Computed values

compound & space group & case & method & result \\
\hline
Co7Al & Fm-3m & neutral Al-on-Co antisite (next to 12 Co), 32-atom cell & GGA-PBEsol & near-Fermi-level density of states (DOS, window half-width ≈ 0.4 eV) 1.374 states/eV per atom; spin polarization around the Fermi energy -48.62 %; maximum site-projected spin moment 1.480 Bohr magnetons \\
ordered Cd$_{0.2}$Zn$_{0.8}$Te & Cm, #8 & (010) slab, 4.3 Å thick & sX-LDA & E$_{vac}$ − E$_{VBM}$ 6.03 eV \\
Au1 Cu1 Mg1 Y1 & - & film with its surfaces parallel to the (110) planes, thickness ~7 Å, Pd replacing the outermost Au atoms & HSE & theoretical VBM–CBM gap 0.00 eV \\
Cu1 Ni3 & C2/m, #12 & (010) slab, 3.7 Å thick & GGA-PBEsol & near-Fermi-level density of states (DOS, window half-width ≈ 0.2 eV) 1.400 states/eV per atom; spin polarization around the Fermi energy -70.32 %; maximum site-projected spin moment 0.742 Bohr magnetons \\